GGA-PBEsol run on Co2Ni [P-3m1] finished: atomic volume = 10.4 A^3/atom
GGA-PBEsol run on LaNi2Ga [P63/mmc] finished: ρ = 7.660 g cm⁻³, average nearest-neighbor distance = 2.524 Å, length of lattice vector a = 4.160 Å, unit cell dimension c = 9.434 Å, average of the 2 shortest interatomic distances from the La site = 2.781 Å
r²SCAN run on Ti2O (dititanium oxide) [P42/mnm], fixed Zr2O cell finished: density of electronic states g(E) within roughly 0.2 eV on either side of the Fermi level = 0.893 states/eV per atom
r²SCAN run on CuIn5 [P4/mmm] finished: ΔEf = 0.05 eV per atom
N12 run on MgPb3Se3Te [Pmm2] finished: theoretical direct band gap = 0.218 eV
vdW-DF run on RhTeBr [P3m1] (remark: doubtful) finished: reciprocal of the direction-averaged inverse hole effective mass = 1.486 m_0
DFT-LDA run on SrNiH6 [R-3m] finished: atomic volume = 8.5 A^3/atom
WC run on CoIrNiAl [Pmmm] finished: density of electronic states g(E) within roughly 0.2 eV on either side of the Fermi level = 1.239 states/eV per atom, average band velocity magnitude at EF = 2.511 10⁵ m/s, spin polarization near EF = -24.05 %, max. atomic spin moment ms = 0.998 μB